{"compound": "diamond (carbon)", "system": "H interstitial defect, q = +1, point group C1, approximately C2", "method": "RPBE at r2SCAN's lattice", "average H–C bond length (2 bonds of the defect H, 96-site supercell, single k-point) [Å]": 1.148}